GGA-PBE gives Hg5S4Se (Immm) (remark: doubtful) a mean density of states in a window of roughly ±0.2 eV centred on EF of 0.398 states/eV per atom.